Simulation summary

α-cristobalite SiO2(101) with a single-silanol density of 4.9 nm⁻², band of the bend of CH bonded to two C and Hf (the 5th highest in wavenumber of 5 such; 3 modes per cell) at the reacting site after the step O-Hf(C5H5)(NMe2)(OH)* + H2O → O-Hf(C5H5)(OH)2* + HNMe2 (earlier: HfCp(NMe2)3 binds at O-H and loses NMe2 as HNMe2, then H2O replaces the grafted group's NMe2 with OH, releasing HNMe2), computational cell 1.6 nm² in area | PBEsol (remark: not checked against measurements; the product may have lower forms) | IR intensity per cell with the field normal to the surface 69 km/mol